First-principles data

| Compound | System | Method | Remark | Result |
|---|---|---|---|---|
| free-standing (001) slab of monoclinic (P21/c) Hf0.5Zr0.5O2 with 6 cation layers | Hf and Zr in alternate planes, 2×1 cell, bare, doped with 2 Lu for Hf and 1 O vacancy per 53 Å² cell, dopants in the second cation layer at the face with the lower vacuum level before doping | r2SCAN+rVV10 | not checked against measurements | mean change on doping in the bond vectors of cation layer 1 (counted from the face with the higher vacuum level before doping) 0.04 Å; mean change on doping in the bond vectors of cation layer 2 (counted from the face with the higher vacuum level before doping) 0.05 Å; mean change on doping in the bond vectors of cation layer 3 (counted from the face with the higher vacuum level before doping) 0.09 Å; mean change on doping in the bond vectors of cation layer 4 (counted from the face with the higher vacuum level before doping) 0.20 Å; mean change on doping in the bond vectors of cation layer 5 (counted from the face with the higher vacuum level before doping) 0.58 Å; mean change on doping in the bond vectors of cation layer 6 (counted from the face with the higher vacuum level before doping) 0.77 Å |
| polar o-phase (Pca21) ZrO2 (010) film with 6 layers of metal ions and vacuum on both sides | Gd-doped in the outermost cation plane, 2 Zr replaced and 1 O removed per 2×1 cell of 54 Å², no adsorbates, polar axis c | r2SCAN+rVV10 | not checked against measurements | mean change on doping in the bond vectors of cation layer 1 (counted from the face near the dopants) 0.69 Å; mean change on doping in the bond vectors of cation layer 2 (counted from the face near the dopants) 0.29 Å; mean change on doping in the bond vectors of cation layer 3 (counted from the face near the dopants) 0.11 Å; mean change on doping in the bond vectors of cation layer 4 (counted from the face near the dopants) 0.03 Å; mean change on doping in the bond vectors of cation layer 5 (counted from the face near the dopants) 0.01 Å; mean change on doping in the bond vectors of cation layer 6 (counted from the face near the dopants) 0.01 Å |